At the optB88-vdW//rev-vdW-DF2 level, the surface reaction Ti(NH)Cl3(ads) + H(ads) → Ti(NH)Cl2(ads) + HCl(ads) on N/Ti-terminated TiN(100) (remark: the same calculation in rev-vdW-DF2 missed its lab check; only an estimate, as no saddle converged; a reactant or product has no intact minimum) shows an activation barrier from reactants adsorbed at infinite separation of 2.83 eV.
According to RPBE//rev-vdW-DF2, Mo(CH3)Cl3* + H* → MoCl3* + CH4* on Mo(110) (remark: a bond is so stretched that an adsorbate may be little more than its pieces; probably too high; only an estimate, as no saddle converged; further bonds break past the saddle) has an activation barrier from reactants adsorbed at infinite separation of 1.40 eV.
According to rev-vdW-DF2, the reaction CoCp(CO)2* + H* → Co(CO)2* + CpH* on Co(0001) (remark: this method missed its lab check; only an estimate, as no saddle converged) has an activation barrier from reactants adsorbed at infinite separation of 2.20 eV.
At the rev-vdW-DF2 level, the reaction Ru(Me-amd)* + H* → Ru* + HMe-amd* on Ru(0001) (HMe-amd: N,N'-dimethylacetamidine, Me-amd: N,N'-dimethylacetamidinate) (remark: this method missed its lab check; the saddle is only one stage's, and another may be higher; DFT didn't follow the whole path) shows an activation barrier from reactants adsorbed at infinite separation of 1.26 eV.
According to rev-vdW-DF2, the reaction Ti(C2H5)CpCl2* + H* → TiCpCl2* + C2H6* on Al-terminated Al3Ti(110) (remark: this method missed its lab check; a bond is so stretched that an adsorbate may be little more than its pieces; the barrier may be far too high, as the path may not begin at the reactant's lowest pose; the path may not begin at the reactant's pose) has an activation barrier from reactants adsorbed at infinite separation of 0.90 eV.
According to r²SCAN+rVV10//rev-vdW-DF2, the reaction Ta(NH)Br2* + H* → Ta(NH)Br* + HBr* on N-terminated ε-TaN(10-11) (remark: the same calculation in rev-vdW-DF2 missed its lab check; a much lower path may exist; only an estimate, as no saddle converged) has an activation barrier from reactants adsorbed at infinite separation of 4.05 eV.
According to optB88-vdW//rev-vdW-DF2, the surface reaction ScHI2(ads) + H(ads) → ScI2(ads) + H2(ads) on Al/Sc-terminated Al3Sc(111) (remark: the same calculation in rev-vdW-DF2 missed its lab check; the saddle is only one stage's, and another may be higher; DFT didn't follow the whole path) has an activation barrier from reactants adsorbed at infinite separation of 0.83 eV.
According to r²SCAN+rVV10//rev-vdW-DF2, the reaction Rh(EtCp)(chd)* + O* → Rh(cyclo[CH2CHCHCHCHCH])(EtCp)* + OH* on Rh(211) (chd: 1,3-cyclohexadiene) (remark: the same calculation in rev-vdW-DF2 missed its lab check; the barrier may be too low, as DFT didn't follow the whole path; a much lower path may exist; the slab's lower magnetic state isn't used) has an activation barrier from reactants adsorbed at infinite separation of 1.90 eV.
At the RPBE//rev-vdW-DF2 level, the reaction CH3CH(C)NCHCNCCH2* + O* → CH3CH(C)NCHCNCCH* + OH* on Ni(111) shows an activation barrier from reactants adsorbed at infinite separation of 0.99 eV.
At the RPBE//rev-vdW-DF2 level, the reaction NbCp2* + H* → Nb(Cp)* + CpH* on Si-terminated NbSi2(10-12) (remark: a lower path, on which other bonds change too, may exist; the barrier may be far too high, as the path may not begin at the reactant's lowest pose; only an estimate, as no saddle converged) shows an activation barrier from reactants adsorbed at infinite separation of 1.17 eV.
According to optB88-vdW//rev-vdW-DF2, the reaction IrF6* + Si* → IrF5* + SiF* on Si-terminated IrSi(011) (axes b < a < c) (remark: the same calculation in rev-vdW-DF2 missed its lab check; the path may rise further; only an estimate, as no saddle converged; further bonds break past the saddle) has an activation barrier from reactants adsorbed at infinite separation of 0.33 eV.
At the RPBE//rev-vdW-DF2 level, the reaction TiF4* + SiH3* → TiF3* + SiH3F* on Si-terminated C49-TiSi2(021) (axes a < c < b) (remark: only an estimate, as no saddle converged; further bonds break past the saddle) shows an activation barrier from reactants adsorbed at infinite separation of 0.84 eV.
At the rev-vdW-DF2 level, the reaction HfNBr* + H* → HfN* + HBr* on Hf/N-terminated HfN(100) (remark: this method missed its lab check; the program warned about an electronic state; freeing the products takes more than this barrier; only an estimate, as no saddle converged; a reactant or product has no intact minimum) shows an activation barrier from reactants adsorbed at infinite separation of 3.04 eV.
According to r²SCAN+rVV10//rev-vdW-DF2, the reaction ZrCl4* + H* → ZrCl3* + HCl* on Si-terminated ZrSi2(021) (axes c < a < b) (remark: the same calculation in rev-vdW-DF2 missed its lab check; the saddle is mainly another motion than the bond's breaking) has an activation barrier from reactants adsorbed at infinite separation of 1.54 eV.
According to rev-vdW-DF2, cyclo[CCH2CH2CHCHCH2CH2CH]_ad + O_ad → cyclo[CCH2CH2CCHCH2CH2CH]_ad + OH_ad on the (211) surface of Ir (remark: this method missed its lab check) has an activation barrier from reactants adsorbed at infinite separation of 1.68 eV.
According to RPBE//rev-vdW-DF2, the surface reaction WO2Cl2(ads) + SiH3(ads) → WO2Cl(ads) + SiH3Cl(ads) on Si-terminated tetragonal WSi2(112) has an activation barrier from reactants adsorbed at infinite separation of 1.20 eV.